Computed values

HfTaSn (I4/mmm) / r2SCAN / minimum Ta–Ta interatomic distance 2.87 angstrom / dNN(Hf–Sn) 2.90 angstrom
Sr2Ge2Bi (P4/mbm) / r2SCAN+rVV10 / Im ε_inter at ħω = 3 eV 8.6 / Im ε_inter at ħω = 5 eV 4.8
Ca2PtZn (P4/mmm) / r2SCAN / ε1 at 633 nm -11 / ε″(633 nm) 11
MgCuAu2 (P4/mmm) / r2SCAN / electronic density of states at the Fermi level N(EF) 0.26 per eV per atom
Cs2PdI2Br4 (I4/mmm) / r2SCAN+rVV10 / K/G 2.22 / P-wave velocity VP 2.42 km s⁻¹ / transverse sound velocity 1.29 km s⁻¹ / average sound velocity 1.44 km s⁻¹ / Debye temperature 131 K / κph,min 0.26 W/m-K
Li3Pu2Cl8 (P-1) / r2SCAN / average volume per atom 24.1 Å^3/atom
U3Si2 (P4/mbm) / r2SCAN / theoretical density 11.7 g/cm^3 [lab value: density = 12.2 g/cm³ (ε, tetragonal)]
Ti2CoGa2 (I41/amd) / r2SCAN / net spin moment 0.13 μ_B/atom
Sr2Pt3AuAs4 (P-4m2) / r2SCAN / unscreened plasma frequency 3.91 eV / r.m.s. Fermi speed 6.70 ×10⁵ m/s / λ × ρ0 22.6 ×10⁻¹⁶ Ω m² / smallest principal plasma frequency 2.60 eV / maximum Drude plasma frequency 4.42 eV / figure of merit ρλ along the optimal transport axis 18.1 ×10⁻¹⁶ Ω m²
Lu3Ni7B2 (P63/mmc) / r2SCAN / ε1 at 633 nm -5.3 / ε″(633 nm) 23
BaAu2As2 (C2/m) / r2SCAN / principal component of the electric field gradient at the barium site -3.66 ×10²¹ V/m² / quadrupole asymmetry parameter for barium 0.99 / size of the Ba NMR quadrupolar coupling CQ 20.9 MHz / highest zero-field quadrupole resonance frequency of the Ba nuclei 12.0 MHz / principal component of the electric field gradient at the arsenic site 15.8 ×10²¹ V/m² / quadrupole asymmetry parameter for arsenic 0.57
PdCu5Au6 (Cmmm) / r2SCAN / partial DOS of Pd 4d states at EF per eV and Pd atom 0.28 / partial DOS of Cu 3d states at EF per eV and Cu atom 0.10 / partial DOS of Au 5d states at EF per eV and Au atom 0.095